DFT results

- Mg-doped wurtzite Al₀.₇₅Sc₀.₂₅N with 12.5% cation substitution and compensating N vacancies on 4.17% of N sites, unstressed single-domain crystal, disorder represented by a single Al₃₀Sc₁₂Mg₆N₄₆ quasirandom cell: r2SCAN+rVV10 (remark: not checked against measurements) piezoelectric constant e33 2.53 C/m², piezoelectric constant e31 -0.65 C/m², piezoelectric constant e15 -0.22 C/m², piezoelectric constant e31,f of a clamped film -2.23 C/m²